{"formula": "amorphous InGaZnO4 of low density (4.75 g/cm³)", "case": "Ga atom (bonded to 4 O; 3.96 Å from the defect) at an O vacancy holding two H (charge 0; as two H on metals; the missing O was bonded to 1 In and 3 Zn; nearest metals Zn at 1.9 Å, In at 2.0 Å, Zn at 2.1 Å, Zn at 2.9 Å and Zn at 3.1 Å)", "xc": "r2SCAN meta-GGA", "remark": "not checked against measurements; a learned potential made the glass; with the core hole its sign may differ", "initial-state Ga 1s core-level binding energy shift relative to the Ga average in the defect-free film [eV]": -0.06, "initial-state contribution to the Ga 1s binding energy shift, referenced to the same atom with no defect present [eV]": -0.02}